cubic Co2ZnSi (Fm-3m, no. 225)
functional: PBEsol
remark: without LO-TO splitting
highest-frequency Γ mode without LO–TO splitting: 311 cm-1

triclinic SbTeS (P-1, no. 2)
functional: PBEsol
isotropic shear modulus μ (Hill approximation): 12.15 GPa
Young's modulus (Voigt–Reuss–Hill average): 31.07 GPa
Poisson's ratio (Voigt–Reuss–Hill average): 0.279
polycrystalline longitudinal sound velocity: 2.665 km s⁻¹
shear sound speed (polycrystalline): 1.475 km s⁻¹
elastic Debye temperature θD: 161.3 K